DFT results

Task: estimate the TASK on r2SCAN geometries result for 3C-SiC (F-43m) with As on 0.926% of the C sites (4.5×10²⁰ cm⁻³) (periodic array of neutral dopants, at the undoped r2SCAN lattice, no spin-orbit coupling) (remark: the same calculation in HSE06 missed its lab check).
Answer: E_F − E_VBM 2.227 eV, electron optical mass 0.307 mₑ and Drude plasma frequency 1.42 eV

Task: estimate the LAK on r2SCAN geometries result for Si (Fd-3m) doped with 0.463 at.% substitutional Sb (2.3×10²⁰ cm⁻³) (without spin-orbit coupling, periodic arrangement of neutral dopant atoms, undoped bulk r2SCAN cell dimensions) (remark: the same calculation in HSE06 missed its lab check).
Answer: E_F − E_VBM 1.239 eV, electron optical mass 0.327 mₑ and Drude plasma frequency 0.984 eV

Q: What does HSE06 on r2SCAN geometries give for Bi-doped 3C-SiC (F-43m) with 6.25% of the Si sites substituted (3.0×10²¹ cm⁻³) (without spin-orbit coupling, periodic arrangement of neutral dopant atoms, undoped bulk r2SCAN cell dimensions) (remark: this method missed its lab check)?
A: The E_F − E_VBM is 3.137 eV, the electron optical mass is 0.405 mₑ and the Drude plasma frequency is 3.21 eV.

Q: What does HSE06 on r2SCAN geometries give for Si3Ge (P-4m2) with Bi on 6.25% of the Ge sites (7.5×10²⁰ cm⁻³) (ordered alloy, periodic array of neutral dopants, at the undoped r2SCAN lattice, no spin-orbit coupling) (remark: this method missed its lab check; the sampled k-points may miss some valleys)?
A: The E_F − E_VBM is 1.225 eV, the electron optical mass is 0.423 mₑ and the Drude plasma frequency is 1.57 eV.

Q: What does DFT (r2SCAN) give for Sb-doped SnO2 (P42/mnm, 6.25% of Sn sites substituted, 1.7×10²¹ cm⁻³) (without spin-orbit coupling, periodic arrangement of neutral dopant atoms, undoped bulk r2SCAN cell dimensions) (remark: the same calculation in HSE06 missed its lab check)?
A: The E_F − E_VBM is 3.145 eV, the increase in the optical gap ΔE_g,opt is 1.595 eV, the electron optical mass is 0.452 mₑ and the Drude plasma frequency is 2.29 eV.

Task: estimate the DFT (r2SCAN) result for Lu-doped ZnO (P63mc, 2.78% of Zn sites substituted, 1.2×10²¹ cm⁻³) (without spin-orbit coupling, periodic arrangement of neutral dopant atoms, undoped bulk r2SCAN cell dimensions) (remark: the same calculation in HSE06 missed its lab check).
Answer: E_F − E_VBM 2.453 eV, increase in the optical gap ΔE_g,opt 1.358 eV, electron optical mass 0.470 mₑ and Drude plasma frequency 1.86 eV

Task: estimate the DFT (r2SCAN) result for 3C-SiC (F-43m) with P on 6.25% of the C sites (3.0×10²¹ cm⁻³) (periodic array of neutral dopants, at the undoped r2SCAN lattice, no spin-orbit coupling) (remark: the same calculation in HSE06 missed its lab check; the Fermi level is uncertain).
Answer: E_F − E_VBM 2.394 eV

Task: estimate the TASK on r2SCAN geometries result for Si3Ge in the P-4m2 structure with 1.56% substitution of Ge by As (1.9×10²⁰ cm⁻³) (ordered alloy, periodically repeated neutral dopants, lattice constants fixed at the undoped r2SCAN values, no SOC) (remark: the same calculation in HSE06 missed its lab check; the sampled k-points may miss some valleys).
Answer: E_F − E_VBM 0.986 eV, electron optical mass 0.448 mₑ and Drude plasma frequency 0.761 eV